Compound & Symmetry & Functional & Result \\
\hline
FeMnSi & No. 62 & DFT (r2SCAN) & average partial charge on manganese by Bader partitioning 0.56 e; average partial charge on iron by Bader partitioning -0.11 e; average partial charge on silicon by Bader partitioning -0.44 e \\
Nb2Cs3AsSe11 & No. 9 & r2SCAN+rVV10 & average partial charge on cesium by Bader partitioning 0.81 e; average partial charge on niobium by Bader partitioning 1.73 e; average partial charge on arsenic by Bader partitioning 0.44 e; average partial charge on selenium by Bader partitioning -0.57 e \\